Simulation summary

Task: estimate the ωB97M-V//ωB97X-D3(BJ) result for the gas-phase oxidative addition Pt(CH3)2(cod) + SiH2Cl2 → Pt(SiH2Cl)(CH3)2(cod)Cl (cod: 1,5-cyclooctadiene) (remark: this method missed its lab check on transition metals' reaction enthalpies).
Answer: reaction enthalpy at 298 K 17.7 kJ/mol, Gibbs energy of reaction at 100 °C and 1 bar 85.5 kJ/mol, Gibbs energy of reaction at 200 °C and 1 bar 104.3 kJ/mol, Gibbs energy of reaction at 300 °C and 1 bar 123.0 kJ/mol and Gibbs energy of reaction at 400 °C and 1 bar 141.7 kJ/mol

Q: What does HSE06-D3(BJ)//r²SCAN+rVV10 give for the reaction B(C2H5)3(g) + NH2* → NH(B(C2H5)2)* + C2H6(g) (exchange with a surface group; the two bonds swap partners) at a surface Al atom on otherwise clean AlN(10-10) (a neighbouring N bears H, 1.23 nm² cell) (remark: its k-points omit Γ, so the gap may be too wide)?
A: The lowest unoccupied level of the slab (after the step, with any gaseous product gone, relative to vacuum) is -2.02 eV.

Task: estimate the PBEsol at r²SCAN's lattice result for a nearest-neighbor V_Al–Si_Al pair in zinc-blende aluminum arsenide (charge 0, Cs symmetry) (remark: the ground state's spin is unsure).
Answer: mean distance from Si to 4 As neighbours (for the defect's Si, 64-site cell, one k-point) 2.405 Å

Task: estimate the DD-r²SCAN result for a Si-site vacancy complexed with vanadium incorporated on the Si sublattice in 4H-silicon carbide (P63mc) (in its lowest form at each charge) (remark: the spin is unsure; not checked against measurements).
Answer: transition level above valence band (-1/-2) 2.56 eV, pressure coefficient of the transition level's height above the valence band (-1/-2) 2 meV/GPa and pressure coefficient of the transition level's depth below the conduction band (-1/-2) 1 meV/GPa